Calculated properties

[r2SCAN+rVV10//rev-vdW-DF2] an adlayer of CH3CH(CH2)CH3 on Al-terminated Ni2Al3(10-11), 1.21 nm² cell (remark: not checked against measurements; the surface itself rearranges; a forced packing, past saturation): E_f per adsorbate at 7.4 nm⁻² (average, referenced to CH4(g) and H2(g)) = 4.12 eV
[HISS] 2H-MoS2, vacant S site (Va_S), total magnetic moment 0 μB for q = 0 and 1 μB for q = -1 (remark: may be a broken-symmetry spin state; such barriers missed their lab check, and real ones can be far lower): ΔE_b for e⁻ capture (Marcus), initial charge state 0 = 0.74 eV, hole capture barrier E_b (classical, CCD, initial charge state q = -1) = 0.18 eV, hole capture barrier from Marcus theory (initial charge state -1) = 0.25 eV
[rev-vdW-DF2] bare tetragonal SrTiO3(001), TiO2-ended, ordered monolayer of the amine C18H39N (R-NH2 → RNH2*, R = octadecyl) (remark: not checked against measurements; a small difference, which magnifies errors): differential reaction energy per molecule from 3.30 to 4.95 molecules/nm² (negative = favorable) = -2.2 eV
[PBEsol ΔSCF on r2SCAN+rVV10 geometries] hydroxyl-covered monoclinic ZrO2(-111) with a bridging OH density of 4.5 × 10¹⁴ cm⁻², N atom (bonded to 2 C and Zr, and to Zr of the surface; one of 2 alike) of intact adsorbed Zr(NMe2)4, adsorbate coverage of 0.75 per nm² (remark: not checked against measurements; a bond of the surface opens): N 1s binding energy shift with respect to N bound to 2 C and one Zr in gas-phase TDMAZr = -0.44 eV
[DD-r2SCAN] 4H-SiC, vacancy–C complex (Va_Si–C_Si), on a hexagonal Si lattice site and a quasi-cubic Si lattice site, respectively, total spin moment 2 μB in the -2 charge state and 1 μB in the -3 charge state (remark: the spin is unsure): trap level E_t − E_v (2-/3-) = 2.94 eV, trap depth E_c − E_t (2-/3-) = 0.56 eV
[PBEsol on HSE06 geometries] BN in F-43m, Si on B's site next to a vacancy of B, charge -1, spin 1/2, about Cs symmetry, nucleus: N with 4 B at 1.56 to 1.59 Å, 2.43 Å from the atom with the most spin: isotropic hyperfine parameter A_iso of ¹⁴N = 6.64 MHz, ¹⁴N anisotropic hyperfine constant b (A∥ = a + 2b) = 2.40 MHz, ¹⁴N NQCC = 0.08 MHz, net spin within the atom's Voronoi cell = 0.039 electrons
[optB86b-vdW on r2SCAN geometries] RhAl in Pm-3m, Ta migration by the vacancy mechanism, on Al's site, paired with a vacancy of Al (remark: not checked against measurements; activation energies built on it missed their lab check): activation energy for migration in three dimensions = 3.24 eV, maximum saddle-point energy of the dopant-moving jumps, with the lowest dopant–vacancy pair as zero = 3.24 eV
[rev-vdW-DF2] (101) surface of α-cristobalite SiO2 with 4.9 Q³ silanols/nm², band of the Hf-Cl stretch of Cl bonded to Hf (the higher in wavenumber of 2 such; one mode per cell) at the reacting site after the step Ta-O-H* + HfCl4 → Ta-O-HfCl3* + HCl (earlier: TaCl5 binds at O-H and loses Cl as HCl, then H2O replaces the grafted group's Cl with OH, releasing HCl (four times)), in-plane cell area of 1.6 nm² (remark: such values missed their lab check in r2SCAN+rVV10; the product may have lower forms; less sure, as it couples to atoms that were held): harmonic vibrational wavenumber ν̃ = 374 cm^-1
[HISS] c-In2O3, vacancy–Sn complex (Va_In–Sn_In), In sites: CN = 6 to O, d_avg = 2.18 Å, and CN = 6 to O, d_avg = 2.19 Å, M = 1 μB (q = +1), 0 μB (q = 0) (remark: one charge is never the lowest (negative U)): configuration-coordinate difference ΔQ between the q = +1 and q = 0 equilibrium geometries = 3.45 amu^½ Å, maximum atomic displacement between charge states +1 and 0 = 0.14 Å
[LC-ωPBE-D3(BJ)/SMD//B3LYP-D4] the aqueous reaction H2O2 + Cd(OH)(TeH)(H2O)2 → H2O + Cd(OH)(OTeH)(H2O)2, undissociated molecules at 1 mol/L in pure water, no explicit solvent (remark: checked against only a few measurements): Δ_rG(25 °C) = -151.5 kJ/mol
[HISS + one-dimensional multiphonon theory with HSE06 coupling] hexagonal GaN, Zn–Mg complex (Zn_Ga–Mg_Ga), total magnetic moment 1 μB for q = -1 and 0 μB for q = -2 (remark: the pair isn't bound at some charges; from an extrapolated curve; other routes probably dominate; such values missed their lab check badly, and real capture can be far faster): σ_p(T = 300 K) for direct multiphonon capture of a hole at a defect of charge -2 = 6.2e-15 cm²
[ωB97X-D3(BJ)] intermediate of the gas-phase ligand exchange Ni(tmeda)Cl2 + AlI3 → Ni(tmeda)ClI + AlClI2, triplet, with both the old and the new bonds; tmeda: tetramethylethylenediamine: entropy relative to the separated reactants at 298 K and 1 bar = -191.3 J/(mol K), Hirshfeld partial charge summed over the first reactant's atoms = 0.17 e, sum of atomic spin populations over the first reactant = 1.93
[r2SCAN] a-GaZnO (Ga:Zn = 2:1), O atom (neighbours Ga at 1.87 Å (which has 4 O), Ga at 1.94 Å (3 O), Zn at 1.94 Å (3 O); 2.87 Å from the defect) at an O vacancy (charge +1; the missing O was bonded to 2 Ga and 1 Zn; nearest metals Ga at 1.9 Å, Zn at 2.5 Å, Zn at 2.9 Å, Ga at 3.2 Å and Ga at 3.5 Å) (remark: a learned potential made the glass; this form is never the stable one in HSE06): s-orbital spin population in the atom's PAW sphere = 0.017 electrons, p-orbital spin population in the atom's PAW sphere = 0.053 electrons
[r2SCAN+rVV10] bilayer of MoSiGeN4 (N-Ge-N-Mo-N-Si-N from the bottom) on MoSi2N4 with its upper layer shifted 5/12 of the cell's long diagonal from AbBcBbA AbBcBbA stacking, sites lettered from the bottom, anions in capitals, strained to a common lattice, AbBcBbA BcCaCcB is at 1/3 (remark: not checked against measurements): energy referenced to the AbBcBbA BcCaCcB stacking configuration = 8.31 meV per unit cell, interlayer distance between facing atomic planes = 2.957 Å, potential step ΔV (upper minus lower vacuum) = 663.2 mV
[r2SCAN] beta-Ga2O3 in C2/m, Zn–S complex (Zn_Ga–S_O), q = -1, sites: O (3 Ga at 1.84–1.94 Å) and Ga (4 O at 1.84–1.87 Å) (remark: such values missed their lab check): initial-state O 1s core-level binding energy shift relative to the pristine crystal, averaged over 2 atoms at 2.4 Å from the defect center (lower value of 2 inequivalent site types at that distance) = -0.91 eV, initial-state O 1s core-level shift (CLS, binding-energy scale) from pristine bulk for one atom in the shell 2.4 Å from the defect center, higher in value of the shell's 2 site classes = -0.74 eV, initial-state O 1s BE shift vs. the perfect crystal (avg. of 2 atoms, 3.0 Å from defect center) = -0.47 eV, initial-state O 1s core-level binding energy shift relative to the pristine crystal, averaged over 2 atoms at 3.8 Å from the defect center (lower value of 2 inequivalent site types at that distance) = -0.45 eV, initial-state O 1s core-level shift (CLS, binding-energy scale) from pristine bulk for one atom in the shell 3.8 Å from the defect center, higher in value of the shell's 2 site classes = -0.33 eV, initial-state chemical shift of the oxygen 1s binding energy for one atom 4.4 Å from the centre of the defect, referenced to the perfect lattice = -0.45 eV
[r2SCAN with HSE06 band edges] yttrium aluminum garnet (YAG), substitutional Bi impurity at the Al site, at the 16a Wyckoff position with 6 O nearest neighbours, average distance 1.92 Å (remark: a charge may not be stable; such peaks were too low in GaN): luminescence peak if a centre of charge +1 captures an electron radiatively = 2.74 eV